Simulation summary

crystal & symmetry & method & remark & theoretical band gap [eV] \\
\hline
BaO$_6$ & C2/c & HSE06 & - & 1.23 \\
samarium molybdenum manganese silicide Sm$_2$MoMn$_3$Si$_4$ & P$\bar{4}$m2 & r2SCAN & 4f levels left out & 0.00 \\
BaNS$_4$V$_3$ & P2$_1$/c & r2SCAN & - & 0.62 \\
triclinic La12Cu5Si3BSe12S16 & P1, #1 & HSE06 & - & 2.36 \\
rhodium zinc arsenide RhZn$_3$As$_3$ & P2$_1$/m & r2SCAN+rVV10 & - & 0.00 \\
ClF$_{27}$Ge$_4$O$_3$Sc$_4$ & P1 & HSE06 & - & 2.75 \\
strontium bromide & Pbca & HSE06 & - & 5.72 \\
rubidium tin oxide Rb$_2$Sn$_2$O$_3$ & R$\bar{3}$m & HSE06 & - & 1.74 \\
calcium zirconium carbide CaZr$_5$C$_3$ & P1 & r2SCAN & - & 0.00 \\
manganese iron iridium oxide MnFe$_2$IrO$_6$ & C2/m & r2SCAN+U & - & 0.00 \\
As$_2$NiS$_4$ & P2$_1$/m & r2SCAN+rVV10 & - & 1.06 \\
Mn-Ir-Al compound Mn$_4$IrAl & Amm2 & r2SCAN & - & 0.00 \\